Simulation summary

With RPBE//rev-vdW-DF2, we obtain for the reaction Ru(CH3)Cp(CO)* → RuCp(CO)* + CH3* on Ru(0001) (remark: this method puts whole depositions too far uphill) a reaction energy (each species adsorbed separately) of -0.84 eV.
With r2SCAN+rVV10//rev-vdW-DF2, we obtain for the reaction CH2* → CH* + H* on Mo(110) (remark: not checked against measurements) a reaction energy (each species adsorbed separately) of -0.85 eV.